DFT results

Si(001) surface with a 2×1 surface unit cell and H termination, reaction SnH4(g) + H* → SnH3* + H2(g) (exchange with a surface group; the two bonds swap partners) at a surface Ge atom next to Ge, 2.36 nm² cell by rev-vdW-DF2//r2SCAN+rVV10 (remark: not checked against measurements) → activation barrier (from the adsorbed state) 1.58 eV, transition-state energy (relative to the separated reactants) 1.37 eV, reverse barrier (from the adsorbed products) 2.08 eV, overall barrier (largest rise from any state to a later one, desorption included) 1.58 eV